Calculated properties

v2-sregTM run on YPt₂Ga, (101̄0) surface slab, ca. 11 Å thick, in the ordered crystal's own setting finished: density of states within about 0.2 eV of the Fermi energy = 0.481 states/eV per atom
rMS-RPBEl run on VGe(001) [No. 198], film thickness 4.8 Å finished: density of states within about 0.2 eV of the Fermi energy = 0.688 states/eV per atom